Compound & Space group & Case & Method & Result \\
\hline
Cd2SeTe & - & sheet & DFT-PBEsol & density of states within about 0.2 eV of the Fermi energy 0.238 states/eV per atom \\
Cl6 Hf2 Li1 & P-31m & at 0.5 GPa & HISS & density of states within about 0.2 eV of the Fermi energy 0.535 states/eV per atom \\
Ga1 Mo1 & I4$_1$/amd & - & rSCAN & density of states within about 0.2 eV of the Fermi energy 0.573 states/eV per atom \\
MnRuRhGe & F-43m & -3% biaxial strain in the (001) plane & DFT-PBEsol & density of states within about 0.2 eV of the Fermi energy 0.618 states/eV per atom; Fermi-surface average of v$_F$ 2.318 10⁵ m/s; degree of spin polarisation around E$_F$ 81.44 %; largest atomic spin magnetic moment 3.272 Bohr magnetons; MAE (positive for easy axis) 0.062 meV/atom; MAE per unit volume (positive for easy-axis anisotropy) 0.761 MJ/m³ \\
Al2 Cu1 & I4$_1$/amd & - & r2SCAN-L & density of states within about 0.2 eV of the Fermi energy 0.333 states/eV per atom; ΔE (vs. I4/mcm phase) 35.98 meV/atom \\
PdPt2NiGe2 & P3m1 & at 3 GPa & DFT-r2SCAN & density of states within about 0.2 eV of the Fermi energy 0.362 states/eV per atom \\
La1 Sn1 & Pm-3m & - & BEEF-vdW & density of states within about 0.2 eV of the Fermi energy 1.490 states/eV per atom; Fermi-surface average of v$_F$ 3.515 10⁵ m/s \\
Al2 C2 Fe1 V3 & P3m1 & +2% biaxial strain in the (0001) plane & SOGGA & density of states within about 0.2 eV of the Fermi energy 0.490 states/eV per atom; degree of spin polarisation around E$_F$ -24.46 %; largest atomic spin magnetic moment 1.595 Bohr magnetons \\
Al1 As1 In2 N2 & Cm & - & revTPSS & density of states within about 0.2 eV of the Fermi energy 0.145 states/eV per atom \\
Cd1 Ga1 Mg1 Ti1 & Pmmm & -1.5% biaxial strain in the (010) plane & DFT-r2SCAN & density of states within about 0.2 eV of the Fermi energy 0.457 states/eV per atom; Fermi-surface average of v$_F$ 4.459 10⁵ m/s; strain energy 4.763 meV/atom; direction-averaged in-plane stress σ$_{ip}$ (positive for tension) -2.692 GPa \\
Au2 Ga2 Sr1 & P4/nmm & at 4 GPa & DFT-PBEsol & density of states within about 0.2 eV of the Fermi energy 0.424 states/eV per atom \\
Au1 Cu1 & Pm-3m & -1.2% biaxial strain in the (001) plane & AM05 & density of states within about 0.2 eV of the Fermi energy 0.294 states/eV per atom; Fermi-surface average of v$_F$ 11.10 10⁵ m/s; direction-averaged in-plane stress σ$_{ip}$ (positive for tension) 0.621 GPa \\
C5 Nb2 Ta2 V1 & R3m & -0.75% biaxial strain in the (0001) plane & LAK & density of states within about 0.2 eV of the Fermi energy 0.368 states/eV per atom \\
Ag1 Au1 S2 & C2/m & - & DFT (LDA) & density of states within about 0.2 eV of the Fermi energy 0.128 states/eV per atom \\
Ca2 O6 Ru1 Ta1 & C2/m & - & DFT-PBEsol & density of states within about 0.2 eV of the Fermi energy 0.413 states/eV per atom; degree of spin polarisation around E$_F$ -93.51 %; largest atomic spin magnetic moment 0.750 Bohr magnetons \\
Bi1 In2 Te1 & P4/mmm & - & GAM & density of states within about 0.2 eV of the Fermi energy 0.511 states/eV per atom; Fermi-surface average of v$_F$ 7.614 10⁵ m/s \\
C1 Ge4 Si1 & P3m1 & -3% biaxial strain in the (0001) plane & DFT-HSE06 & density of states within about 0.2 eV of the Fermi energy 0.116 states/eV per atom \\
Cu2 Pt3 & R-3m & - & r2SCAN+SOC & density of states within about 0.2 eV of the Fermi energy 0.824 states/eV per atom \\
Mg3 Sn1 Y4 & R-3m & -2.4% uniaxial strain along [11-20] & DFT-r2SCAN & density of states within about 0.2 eV of the Fermi energy 0.687 states/eV per atom; strain energy 3.236 meV/atom; stress along the uniaxial loading direction (positive for tension) -1.694 GPa \\
Hf2 Rh1 V3 & R-3m & -1% biaxial strain in the (0001) plane & DFT-HSE06 & density of states within about 0.2 eV of the Fermi energy 0.311 states/eV per atom; strain energy 2.919 meV/atom; direction-averaged in-plane stress σ$_{ip}$ (positive for tension) -2.826 GPa \\
Mg5 Sr1 & P6/mmm & - & DFT-r2SCAN & density of states within about 0.2 eV of the Fermi energy 0.533 states/eV per atom \\
Mo1 S1 Se5 Sn2 & P3m1 & - & r2SCAN+rVV10 & density of states within about 0.2 eV of the Fermi energy 0.252 states/eV per atom \\
Ir4 Mg3 V1 & R-3m & - & vdW-DF3-opt1 & density of states within about 0.2 eV of the Fermi energy 0.407 states/eV per atom \\
Al1 Ba2 O1 Sr1 & P4/mmm & on the lattice of Ba2SrInO & BLYP & density of states within about 0.2 eV of the Fermi energy 0.769 states/eV per atom \\